First-principles data

When BaLaNiAsO₆ (Cm) is calculated with GGA-PBEsol, the average distance from the As site to its 6 nearest neighbors is 1.872 Å.